Simulation summary

Q: What does PBEsol give for SrZrAu2 [P4/mmm]?
A: The lowest optical phonon at the zone centre (negative if imaginary) is 64.87 cm⁻¹.

Q: What does PET-OMAD-S (machine-learned potential) give for orthorhombic Zr₄CN [Cmmm] ((010) in-plane biaxial strain of +2%)?
A: The lowest optical phonon at the zone centre (negative if imaginary) is -132.2 cm⁻¹.

Q: What does LDA give for AlP [P42/mnm] (-1.5% biaxial strain in the (100) plane)?
A: The lowest optical phonon at the zone centre (negative if imaginary) is 45.18 cm⁻¹, the mean electronic relative permittivity is 8.179 and the long-wavelength refractive index (mean over directions) is 2.860.
Experimentally, unstrained AlP (zinc-blende, F-43m) has an electronic permittivity of 7.5. Experimentally, unstrained AlP (zincblende, F-43m) has a refractive index of 3 (300 K).

Q: What does r²SCAN give for Sc5Ga3N8 [Immm]?
A: The lowest optical phonon at the zone centre (negative if imaginary) is -51.10 cm⁻¹.

Q: What does r²SCAN give for rhombohedral MnPdO₂ [R3̄m] (lattice fixed to that of PdCoO₂)?
A: The lowest optical phonon at the zone centre (negative if imaginary) is 130.9 cm⁻¹.

Q: What does WC give for tetragonal CuO [P4₂/mmc] (-1.6% [100] uniaxial strain)?
A: The lowest optical phonon at the zone centre (negative if imaginary) is 164.8 cm⁻¹.

Q: What does rev-vdW-DF2 give for orthorhombic InLiSeS [I2₁2₁2₁]?
A: The lowest optical phonon at the zone centre (negative if imaginary) is 71.11 cm⁻¹.

Q: What does PBEsol give for CaFe2O4-type In₂SrO₄ ((010) in-plane biaxial strain of -2%)?
A: The lowest optical phonon at the zone centre (negative if imaginary) is 72.11 cm⁻¹, the mean electronic relative permittivity is 4.662 and the long-wavelength refractive index (mean over directions) is 2.159.

Task: estimate the LDA result for monoclinic Cu₂Sn₂AsBiSb₂ [C2] (remark: doubtful: it relaxed to a cell whose proportions differ from the given one's by over 8%).
Answer: lowest optical phonon at the zone centre (negative if imaginary) 46.18 cm⁻¹

Task: estimate the PBEsol result for monoclinic GaInY₄N₆ [P2/m].
Answer: lowest optical phonon at the zone centre (negative if imaginary) -27.89 cm⁻¹

Q: What does r²SCAN give for rhombohedral Na₂SiSeO₆ [R3] ((112̄0) in-plane biaxial strain of +1.5%)?
A: The lowest optical phonon at the zone centre (negative if imaginary) is 191.2 cm⁻¹, the mean electronic relative permittivity is 3.049 and the long-wavelength refractive index (mean over directions) is 1.746.

Q: What does HSE06 give for monoclinic Ca₆S₅Te [C2/m]?
A: The lowest optical phonon at the zone centre (negative if imaginary) is 100.2 cm⁻¹.